crystal, symmetry, system, method, result
BaMg2Ga6(100), "Immm, No. 71", 6.5-Å-thick slab, AM05, electron work function 3.24 eV
Hf8Al(101), "I4/mmm, No. 139", 7.8-Å-thick slab, r²SCAN, specific surface energy 2.15 J/m²